{"compound": "YICl2", "space_group": "Cmcm", "method": "r2SCAN+rVV10", "density [g/cm³]": 4.27, "energy above competing phases [meV/atom]": 37, "cohesive energy [eV/atom]": 4.41}
{"compound": "Sc2NbAlC2", "space_group": "P63/mmc, No. 194", "system": "interstitial helium atom", "method": "revTPSS", "remark": "in a cell of 36 atoms", "binding energy of one added He atom [eV]": -1.03, "volume that one added He atom takes up [Å³]": 2.8}
{"compound": "Mg8Cd8Zn16GeTe31", "space_group": "Cm", "method": "HSEsol", "volume [Å³/atom]": 30.3}
{"compound": "Hf6Pd16Si7", "space_group": "Fm-3m", "method": "r2SCAN", "volume [Å³/atom]": 15.3}
{"compound": "Ti4V2Ga2Ge4C3", "space_group": "Cmc21", "method": "r2SCAN", "volume [Å³/atom]": 13.9}
{"compound": "Th4Ir3", "space_group": "I-43d, No. 220", "method": "r2SCAN", "net magnetic moment [μB/atom]": 0.00}
{"compound": "Mg7Br12", "space_group": "R-3", "method": "HSE06", "calculated band gap [eV]": 2.72}
{"compound": "zinc tin diphosphide", "space_group": "Cm, No. 8", "method": "r2SCAN", "shear modulus [GPa]": 43, "Young's modulus [GPa]": 108}
{"compound": "Ba3NiCu2", "space_group": "Cmcm, No. 63", "method": "r2SCAN", "volume [Å³/atom]": 33.4}
{"compound": "lithium indate", "space_group": "R-3m, No. 166", "system": "interstitial hydrogen atom", "method": "a hydrogen-like model (on r2SCAN's band mass)", "remark": "a hydrogen-like estimate", "defect's donor level, below the conduction-band bottom [eV]": 0.01, "defect's deepest level, from the nearer band edge [eV]": 0.01}
{"compound": "TaGe", "space_group": "P213", "system": "(100) surface", "method": "r2SCAN", "work function [eV]": 4.22}
{"compound": "InSnBr4", "space_group": "C2/m, No. 12", "method": "DD-r2SCANH with spin-orbit coupling", "calculated band gap [eV]": 2.93}
{"compound": "BaPaTaO6", "space_group": "Pna21", "system": "element: O", "method": "r2SCAN", "energy of a vacancy of O in a face [eV]": 5.61}
{"compound": "GeV2O6", "space_group": "P42/mnm", "method": "r2SCAN+U", "largest atomic moment [μB]": 0.81, "magnetisation [T]": 0.00, "lead of parallel spins over the best other order [meV per magnetic atom]": -9}
{"compound": "ordered KBiTe0.8S1.2", "space_group": "P-1, No. 2", "method": "r2SCAN+rVV10", "formation energy [eV/atom]": -0.83}
{"compound": "TlSr5Zn12O18", "space_group": "Pm", "method": "HSE06", "volume [Å³/atom]": 12.5}
{"compound": "Rb2PdPt", "space_group": "P21/m", "method": "r2SCAN", "density [g/cm³]": 5.83, "cohesive energy [eV/atom]": 2.78, "states at Fermi level [per eV per atom]": 0.245}
{"compound": "CaHgTe2", "space_group": "C2/m", "method": "HSE06", "calculated band gap [eV]": 1.79}
{"compound": "LiBa4SbTe3", "space_group": "P3m1, No. 156", "method": "optB86b-vdW", "density [g/cm³]": 5.04, "energy above competing phases [meV/atom]": 18}
{"compound": "ordered Na0.5Li1.5Si2O5", "space_group": "C2/m, No. 12", "method": "r2SCAN+rVV10", "shear modulus [GPa]": 29, "Young's modulus [GPa]": 74}
{"compound": "TbRu2P", "space_group": "Pnma", "system": "(011) surface", "method": "r2SCAN", "work function [eV]": 2.87}
{"compound": "Mg3Ni5Pt(10-11) surface", "space_group": "P6322, No. 182", "method": "r2SCAN", "surface energy [J/m2]": 1.77}
{"compound": "HgNiPt3O8", "space_group": "R-3m, No. 166", "method": "r2SCAN+U", "formation energy [eV/atom]": -0.70}
{"compound": "RbCrO2", "space_group": "P63/mmc, No. 194", "method": "r2SCAN", "density [g/cm³]": 5.43, "cohesive energy [eV/atom]": 4.50}